| Compound | Space group | Functional | Remark | Bulk modulus [GPa] |
|---|---|---|---|---|
| Fe9Al2Ga | P-3m1, #164 | SevenNet-l3i5 (machine-learned potential) | - | 189 |
| Ti4ZnGe7 | I-4m2, #119 | PET-OMat-S (machine-learned potential) | - | 104 |
| Ba2In2Bi2P | C2/m, #12 | PET-OMAD-S (machine-learned potential) | - | 32 |
| SrLaCa2Au4Ga4 | C2/m | SevenNet-0 (machine-learned potential) | - | 55 |
| Sr4Cu4Bi3Sb | Imm2 | PET-OMat-S (machine-learned potential) | - | 41 |
| Zr3TaW8 | P3m1, #156 | GGA-PBEsol | - | 236 |
| BaMnAlIn2 | P4/mmm, #123 | HSE | - | 67 |
| GdPd2Si3 | P6/mmm, #191 | GGA-PBEsol | - | 137 |
| In2BP3 | I-4m2, #119 | MACE-MPA-0 (machine-learned potential) | - | 73 |
| YSc2N3 | Cmcm | PET-MAD-S 1.6 (machine-learned potential) | - | 141 |
| Zr2TiS6 | C2/m, #12 | rVV10 | - | 40 |
| Ag2Cr2SiS6 | C2/m, #12 | PET-OMat-S (machine-learned potential) | not the ground state | 55 |
| Mg2Sc3Zr | P4/mmm, #123 | PET-MAD-S 1.6 (machine-learned potential) | - | 52 |
| MnCo8 | I4/mmm, #139 | MEAM (force field) | - | 192 |
| Sn5HgSe6 | C2/m, #12 | PET-OMat-S (machine-learned potential) | - | 45 |
| TiCo2Pt | P4/mmm, #123 | EAM (force field) | - | 194 |
| Sc2GaSn3 | I41/amd, #141 | PET-MAD-S 1.6 (machine-learned potential) | - | 62 |
| HfMoO5 | C2/c, #15 | CHGNet 0.3.0+D3(BJ) (machine-learned potential) | - | 40 |
| Y7Ni2Se2 | Imm2 | PET-OMat-S (machine-learned potential) | - | 61 |
| Mo4WAl | C2/m, #12 | r²SCAN | - | 243 |
| In5Sn6 | C2/m, #12 | PET-OMAD-S (machine-learned potential) | doubtful: it relaxed to a cell whose proportions differ from the given one's by over 8% | 42 |
| EuRhAl4SiGe | I4/mmm, #139 | MACE-MPA-0 (machine-learned potential) | - | 79 |
| LaNiN | P42/mmc, #131 | GGA-PBEsol | - | 138 |
| Ba3SrCa2O6 | P-62m | SevenNet-0 (machine-learned potential) | - | 74 |
| Cd2Hg2ZnS5 | Cm, #8 | GGA-PBEsol | - | 64 |
| BaNi3P2 | C2/m, #12 | SevenNet-0 (machine-learned potential) | - | 95 |
| YBiC3N6 | R3c, #161 | MACE-MPA-0 (machine-learned potential) | - | 83 |
| Sc3In2Al2N7 | R-3m | MACE-MPA-0 (machine-learned potential) | - | 203 |
| HfRu6Zn | P-6m2, #187 | r²SCAN | - | 246 |
| CsHO | Cmc21, #36 | HSE | - | 13 |
| Sc5CuSe2S6 | R3m, #160 | PET-MAD-S 1.6 (machine-learned potential) | - | 71 |
| Ti7Cu3Al4 | P4mm, #99 | MACE-MPA-0 (machine-learned potential) | - | 124 |